Simulation summary

Task: estimate the r2SCAN+rVV10//rev-vdW-DF2 result for the reaction CoCl2* → CoCl* + Cl* on Co/Si-terminated CoSi(100) precovered with 5.1 I per nm² (1.17 nm² cell) (remark: the same calculation in rev-vdW-DF2 missed its lab check on clean surfaces' barriers; the energy of spin polarization is rev-vdW-DF2's; the layer rearranges into a higher form than its reference, and a lower one may exist; the search may have missed a lower arrangement of the layer; the slab's lower magnetic state isn't used).
Answer: ETS − EIS, with the adsorbed reactant as initial state 0.61 eV and reverse activation barrier from the separately adsorbed products 0.52 eV

Q: What does optB88-vdW//rev-vdW-DF2 give for the reaction Ru(CH2CHCHCH2)(PhEt)* → Ru(CH2CHCHCH)(PhEt)* + H* on Ru(10-11) (PhEt: ethylbenzene) (remark: the same calculation in rev-vdW-DF2 missed its lab check; an adsorbate's ring lies on the surface, and has nearly left its metal)?
A: The ETS − EIS, with the adsorbed reactant as initial state is 0.40 eV.

Q: What does RPBE//rev-vdW-DF2 give for the reaction Zr(MeCp)2(CH3)* → Zr(MeCp)(CH3)* + (MeCp)* on Si-terminated ZrSi2(021) (axes c < a < b) (remark: DFT didn't follow the whole path; further bonds break past the saddle)?
A: The ETS − EIS, with the adsorbed reactant as initial state is 0.79 eV.

Task: estimate the RPBE//rev-vdW-DF2 result for the reaction Ni(dmap)2* → Ni(CH3N(CH3)CH2C(CH3)O)(dmap)* + H* on Al-terminated Ni2Al3(10-11) (dmap: 1-dimethylamino-2-propoxide).
Answer: ETS − EIS, with the adsorbed reactant as initial state 1.49 eV and transition-state energy relative to the gas-phase reactant -1.95 eV

Q: What does RPBE//rev-vdW-DF2 give for RuH2(PF3)* dissociation into RuH2* and PF3* on the Al/Ru-terminated RuAl(110) surface (remark: a ligand is bound by another atom than usual; the saddle has no imaginary mode on a rigid slab)?
A: The ETS − EIS, with the adsorbed reactant as initial state is 0.06 eV.

Task: estimate the optB88-vdW//rev-vdW-DF2 result for the dissociation of adsorbed AlCl3 into adsorbed AlCl2 and Cl on Rh(100) (remark: the same calculation in rev-vdW-DF2 missed its lab check; it probably has a faster way to split).
Answer: ETS − EIS, with the adsorbed reactant as initial state 0.10 eV and transition-state energy relative to the gas-phase reactant -2.30 eV

Q: What does optB88-vdW//rev-vdW-DF2 give for Zr(C2H5)F3* → Zr(C2H4)F3* + H* on the Al-terminated D0₂₃ ZrAl3(110) surface (remark: the same calculation in rev-vdW-DF2 missed its lab check; the barrier may be too low, as DFT didn't follow the whole path)?
A: The ETS − EIS, with the adsorbed reactant as initial state is 0.57 eV.

Q: What does rev-vdW-DF2 give for the Mo(NH)I(ad) → Mo(HI)N(ad) step on the Mo/N termination of β-Mo2N(001) (remark: this method missed its lab check; the program warned about an electronic state; a lower path, on which other bonds change too, may exist)?
A: The ETS − EIS, with the adsorbed reactant as initial state is 3.01 eV.

Q: What does r2SCAN+rVV10//rev-vdW-DF2 give for the reaction Rh(CH2CHCH2)(CO)2* → Rh(CH2CHCH2)(CO)* + CO* on Si-terminated MnP-type RhSi(011) (axes b < a < c) precovered with 7.6 Cl per nm² (surface cell area 1.58 nm²) (remark: the same calculation in rev-vdW-DF2 missed its lab check on clean surfaces' barriers; the layer rearranges into a higher form than its reference, and a lower one may exist)?
A: The ETS − EIS, with the adsorbed reactant as initial state is 0.18 eV and the transition-state energy relative to the gas-phase reactant is -1.30 eV.

Q: What does optB88-vdW//rev-vdW-DF2 give for the reaction AlCpI2* → AlI2* + (Cp)* on Al-terminated NiAl(100) (remark: the same calculation in rev-vdW-DF2 missed its lab check; an adsorbate's ring lies on the surface, and has nearly left its metal)?
A: The ETS − EIS, with the adsorbed reactant as initial state is 0.13 eV.

Task: estimate the r2SCAN+rVV10//rev-vdW-DF2 result for *MoO2Cl2 → *MoOCl2 + *O on CO*-precovered Mo(321), 7.2 CO* nm⁻² (surface cell area 1.11 nm²) (remark: the same calculation in rev-vdW-DF2 missed its lab check on clean surfaces' barriers; the layer rearranges into a higher form than its reference, and a lower one may exist; it may split as it lands).
Answer: ETS − EIS, with the adsorbed reactant as initial state 0.48 eV

Q: What does RPBE//rev-vdW-DF2 give for the surface reaction CH4* → CH3* + H* over θ-CuAl2(101) (Al/Cu termination)?
A: The ETS − EIS, with the adsorbed reactant as initial state is 1.84 eV and the transition-state energy relative to the gas-phase reactant is 1.89 eV.

Q: What does RPBE//rev-vdW-DF2 give for the splitting of surface-bound MoBr2 into surface-bound MoBr and one bromine adatom on the molybdenum/silicon-terminated (110) face of tetragonal MoSi2?
A: The ETS − EIS, with the adsorbed reactant as initial state is 1.07 eV.

Q: What does rev-vdW-DF2 give for the elementary step SiHCl3* → SiHCl2* + Cl* on the Cl-precovered (9.1 per nm²) Si-terminated NbSi2(10-12) surface (surface cell area 1.53 nm²) (remark: this method missed its lab check on clean surfaces' barriers; the surface itself rearranges; the layer rearranges into a lower form than its reference; an adsorbed state may be short-lived; the layer has a lower arrangement that the search missed; counts from the reactant's rearranged layer; the top may be too high, as its layer is in a higher form than the reactant's; the search may have missed a lower arrangement of the layer; may include a further rebuilding of the surface)?
A: The ETS − EIS, with the adsorbed reactant as initial state is 2.17 eV.

Q: What does RPBE//rev-vdW-DF2 give for the dissociation of adsorbed CHCCHCCH into adsorbed CHCCHCC and H on Ir(100)?
A: The ETS − EIS, with the adsorbed reactant as initial state is 1.03 eV.

Q: What does RPBE//rev-vdW-DF2 give for CH3CCH2(ads) → CH3CCH(ads) + H(ads) on NiSi(010) (Ni/Si termination, b < a < c)?
A: The ETS − EIS, with the adsorbed reactant as initial state is 0.65 eV.